With DFT-r2SCAN, we obtain for Cs2As2O5 (P1) a distance to the next valence band of 0.59 eV.